Calculated properties

LaCuSn (P63/mmc), crystal structure from r2SCAN
functional: LAK
areal ballistic conductance for transport normal to the (0001) plane: 0.0768 ×10¹⁵ S/m²
areal ballistic conductance for transport normal to the (10-10) plane: 0.143 ×10¹⁵ S/m²
areal ballistic conductance for transport normal to the (11-20) plane: 0.146 ×10¹⁵ S/m²
areal ballistic conductance for transport normal to the (10-11) plane: 0.137 ×10¹⁵ S/m²

cleavage of hydrogen from surface-bound SiH3F, with SiH2F and H both staying adsorbed, on C54-TiSi2(111) terminated by silicon
functional: optB88-vdW//rev-vdW-DF2
remark: not checked against measurements
reaction energy at infinite separation of the adsorbed species: -0.25 eV

ligand substitution [Al(H2O)6]³⁺ + C6H5O3⁻ → [Al(C6H5O3)(H2O)4]²⁺ + 2 H2O in water, ligand, in any protonation state: maltolate
functional: r2SCAN-D4/SMD//B3LYP-D4 with no outer waters
remark: the same calculation in ωB97M-V/SMD missed its lab check; the method's mean absolute error on like measurements is 8.8 log units
base-10 logarithm of the binding constant K at 25 °C: 24.0

amorphous HfO2 sandwiched between TiN(001) electrodes with 5.2 additional O atoms/nm², O atom (bonded to 3 Hf at 2.01 to 2.29 Å; 4.2 Å into the amorphous HfO2 from the electrode's outer plane) in a stack
functional: r2SCAN ΔSCF
remark: atoms' shifts narrowly missed their lab check; one small model of the interface; the stack has a lower, rebuilt form; the oxide's binding energies are probably too high
O 1s BE (vs. EF, calibrated to one measured line): 530.35 eV

(2×2)-O_hcp/Ru(0001) at θ_O = 0.25, surface Ru atom (bonded to 2 H and 9 Ru; 1.2 Å below the adsorbate-free surface's top heavy atom) beside intact adsorbed H2, adsorbed at a surface density of 0.99 × 10¹⁴ per cm²
functional: r2SCAN on r2SCAN+rVV10 geometries
remark: partly dissociated, with a bond stretched by over 18%
Bader charge on Ru in the ground state: 0.01 e
Bader charge of Ru with the core hole (hole charge included): -0.29 e

Ti in place of one Ir atom 4.4 Å below the Al/Ir-terminated IrAl(110) surface
functional: r2SCAN+rVV10 on rescaled rev-vdW-DF2 geometries
remark: the same calculation in rev-vdW-DF2 missed its lab check on pure metals
Ti_Ir defect formation energy with chemical potentials from solid Ti and solid Ir: 1.76 eV

cadmium telluride (F-43m), Al_Cd at the ISF on the (111) plane, net charge +1 e
functional: r2SCAN
remark: not checked against measurements
dopant segregation energy at the site closest to the fault plane, taken from the side of the polar fault with the lower dopant energy, negative values meaning segregation is favored: 0.012 eV
dopant segregation energy at the most favorable site near the fault, taken from the side of the polar fault with the lower dopant energy, negative values meaning segregation is favored: 0.000 eV

amorphous Al2O3 film on amorphous InGaZn4O7, O atom (bonded to 3 Al at 1.82 to 1.96 Å; 4.5 Å from the defect's centre; 5.3 Å into the amorphous Al2O3 from the interface) at an O vacancy (charge 0; 5.1 Å into the amorphous Al2O3 from the interface) in a stack
functional: PBEsol ΔSCF on HSE06 geometries
remark: atoms' shifts narrowly missed their lab check; one small model of the interface
ΔBE (O 1s, same atom, with defect minus without): -0.02 eV
O 1s binding-energy shift excluding final-state screening, vs. the same atom with no defect: -0.04 eV
final-state contribution to the O 1s core-level shift relative to the same atom without the defect: 0.02 eV